{"formula": "ZrK2F6", "sg": "No. 15", "xc": "HSE06, on the structure from r2SCAN+rVV10, of the electrons alone, at long wavelengths", "refractive index n (HSE06)": 1.484, "Δn (HSE06)": 0.028, "experimental value": "refractive index 1.466 (monoclinic, at 589 nm)"}